Simulation summary

At the LAK on r²SCAN geometries level, an In atom (neighbours O at 2.06, 2.07, 2.07 and 2.07 Å; nearest metal Zn at 3.12 Å; 2.58 Å from the defect) at an O vacancy (charge +1; the missing O was bonded to 2 In and 1 Ga; nearest metals In at 2.1 Å, Ga at 2.5 Å, In at 2.6 Å, Zn at 3.1 Å and In at 4.0 Å) in a-InGaZnO (In:Ga:Zn = 1:1:2) (remark: a learned potential made the glass; this form is never the stable one in HSE06) shows a s contribution to the local spin moment in the PAW sphere of 0.004 electrons, a p component of the local spin magnetization in the PAW sphere of 0.005 electrons and a spin-up minus spin-down d occupation in the atom's PAW sphere of 0.007 electrons.

At the PBE0-D3(BJ) on r²SCAN+rVV10 geometries level, one triplet O2 molecule in OSG network (SiCOH) of composition Si27C18O45H54 with 1.5 silicon atoms per CH3 group (at one cell's bottleneck, centred 1.81 Å from the nearest atom of the undisturbed glass, closest contact O to H 2.43 Å) (remark: not checked against measurements; the glass is a bond-switching model; the search can miss sites where the gas takes an electron or reacts; what the saddle joins is unconfirmed; the top is approximate, as no saddle converged) shows an Ea for permeation (highest transition state on the easiest route through the glass vs. the free gas) of 0.24 eV and a migration energy Em (deepest site to the peak of the lowest-barrier path across the glass) of 0.44 eV.

At the B2GP-PLYP-D3(BJ)//ωB97X-D3(BJ) level, the gas-phase dissociative electron attachment e⁻ + Ru(acac)(CO)2 → Ru(CO)2 + acac⁻ (acac: acetylacetonato) (remark: not checked against measurements) shows a thermodynamic threshold (T = 0 K) of 1.52 eV.

At the r²SCAN level, an SnS-type monolayer of GeS (at +1% biaxial strain, uniform polarization reversal at fixed lattice) (remark: not checked against measurements) shows a switching energy barrier of 698.79 meV per 4-atom cell.

At the r²SCAN+rVV10 level, an unsupported 8-cation-layer HfO2 (110) slab cleaved from the monoclinic P21/c phase (with 3 HF taken up on each face per 38 Å² cell) (remark: not checked against measurements; sensitive to the arrangement of H; the k-mesh can miss a band edge) shows a mean ionization potential (IP) of the top and bottom surfaces of 8.04 eV, an electron affinity χ (two-surface average) of 3.29 eV and a calculated band gap (counting any surface states) of 4.75 eV.

At the RPBE level, H at the asymmetric 52.2° grain boundary (3 -4 0)/(2 -11 10) (Σ75) in fcc Ir (lowest arrangement found, 3.61 solute atoms per nm²) (remark: not checked against measurements) shows a segregation energy from its most stable site in bulk Ir, mean per solute atom (negative if bound) of -0.82 eV.

According to r²SCAN, Ag at the (11-21)[1-100] symmetric tilt grain boundary of hcp Ru (one solute atom per 0.84 nm²) (remark: not checked against measurements; the host has moments that may be an artifact) has an energy change on moving the solute from a substitutional site in bulk Ru to its most stable site on either fracture surface of -2.49 eV.

At the LAK on r²SCAN geometries level, an O atom (bonded to 4 In; 3.29 Å from the defect) at an O vacancy holding two H (charge +2; as one H on metal and a hydroxyl; the missing O was bonded to 4 In; nearest metals In at 2.1 Å, In at 2.2 Å, In at 2.3 Å, In at 2.6 Å and In at 3.6 Å) in amorphous In-Ga-O with In:Ga = 2:1 (remark: such values missed their lab check; a learned potential made the glass) shows a C_Q (e²qQ/h) of ¹⁷O of -1.94 MHz.

According to ωB97M-V with measured sublimation enthalpies and rev-vdW-DF2's formation energy of the solid, the reaction [RuCl2(CO)3]2(g) + 8 SiHCl3(g) → Ru2Si3(s) + 5 SiCl4(g) + 6 CO(g) + 8 HCl(g) (remark: this method missed its lab check) has a ΔH_rxn(298 K) of 3.54 eV.

According to HSE06, B on Si's site next to interstitial Cu in α-quartz SiO2 (P3221) (charge -1, spin 1/2, about C2 symmetry, nucleus: O with 2 Si at 1.59 to 1.65 Å, 3.57 Å from the atom with the most spin, mean of 2 alike) (remark: this charge is never the stable one) has an integrated p spin density inside the atomic PAW sphere of 0.007 electrons.

At the PBE0-D3(BJ)/SMD//B3LYP-D4 level, the aqueous cleavage of the Si-O bond of Si(CH3)2(CH2OC(O)(C(CH3)(=CH2)))-OCH2CH3 by OH⁻ (3 further explicit waters, etchant at 1 mol/L, associative path) (remark: this method missed its lab check) shows a Δ‡G at 25 °C (greatest increase from the reactants or any preceding local minimum) of 65.1 kJ mol⁻¹ and a log₁₀(k_TST/s⁻¹) per bond (25 °C, [etchant] = 1 M) of 1.4.

At the r²SCAN level, an O vacancy (charge +1; the missing O was bonded to 2 In, 1 Ga and 1 Zn; nearest metals In at 2.0 Å, Zn at 2.2 Å, Ga at 2.3 Å, In at 2.8 Å and Zn at 3.2 Å) in InGaZnO4 in the amorphous state (remark: not checked against measurements; a learned potential made the glass; it may ionize in a larger cell; this form is never the stable one in HSE06) shows a square root of the second central moment of the full EPR spectrum due to In, Ga and H hyperfine interactions of 311.6 mT, a standard deviation of the full EPR spectrum due to In, Ga and H hyperfine splittings excluding the largest-contributing nucleus of 15.1 mT and a spin delocalization (participation ratio, fraction of the ~170-atom cell) of 0.057.

At the r²SCAN+rVV10 level, the reaction SnCl4(g) → SnCl3* + Cl* (dissociative adsorption) at two neighbouring top atoms (bare Si and bare Si) on otherwise H-terminated Si(111) (1.15 nm² cell) shows a difference in zero-point energy between the product and the separated reactants (product minus reactants) of 0.03 eV.

According to ωB97M-V//ωB97X-D3(BJ), the fragmentation pathway [PClBr2]⁺ → PClBr + [Br]⁺ (gas phase) (remark: not checked against measurements) has a dissociation energy (T = 0 K) of 4.77 eV.

At the binary-encounter-Bethe (BEB) theory on Hartree-Fock orbitals with an ωB97M-V threshold level, gaseous TiF(NH2) (name: amidofluorotitanium) (remark: not checked against measurements; Hartree-Fock's electronic state may differ from DFT's) shows a Maxwellian EII rate coefficient at kT_e = 2 eV of 4.2e-16 m³/s, a Maxwellian EII rate coefficient at kT_e = 3 eV of 2.2e-15 m³/s, a Maxwellian EII rate coefficient at kT_e = 5 eV of 1.1e-14 m³/s and a Maxwellian EII rate coefficient at kT_e = 10 eV of 5e-14 m³/s.

At the HSE06 level, a Si vacancy near the interface of pseudomorphic Si0.75Ge0.25 on Si(001) (4.8 Å into the Si from interface 1, at a site bonded to 4 Si) (remark: one site in one model) shows a total spin magnetization in charge state -2 of 0.00 μB and a smallest Si-Si interatomic distance across the vacant site (charge state -2) of 2.63 angstrom.